First-principles data

| compound | symmetry | case | method | result |
|---|---|---|---|---|
| sillimanite (Al₂SiO₅) | Pnma | Al-site vacancy (V_Al), Wyck. 4a, frac. coords. 0 0 0 | r²SCAN with HSE06 band edges | number of unpaired electrons in the -2 charge state 1; number of unpaired electrons in the -3 charge state 0.00 |
| Al₂SiTe | I4̄2d | Ti-for-Al substitution (Ti_Al), optimal growth conditions for forming the defect | r²SCAN+rVV10 with HSE06 band edges | defect formation energy of the +1 charge state for E_F at the valence band edge 2.12 eV; defect formation energy of the 0 charge state for E_F at the valence band edge 2.75 eV; defect formation energy of the -1 charge state for E_F at the valence band edge 4.02 eV |
| PKU-5 (Al4B6O15) | - | B vacancy, site 9b at 0.18 0.04 0.31, in the growth that favours it most | r²SCAN with HSE06 band edges | formation energy with the Fermi level at midgap 3.72 eV |
| FeₓAl₁₋ₓBO₃ (x = 0.5) | R3̄c | disordered solid solution | r²SCAN+U | site-averaged size of the atomic-sphere spin moment on iron 4.03 μ_B |